Compound & Space group & Method & Result \\
\hline
C$_{2}$Mn$_{3}$ & R$\bar{3}$c, rhombohedral & DFT-r2SCAN & ΔH$_{f}$ -0.01 eV/atom \\
CrO$_{6}$Ti$_{2}$ & C2/m, monoclinic & r2SCAN+U & compression modulus 223 GPa \\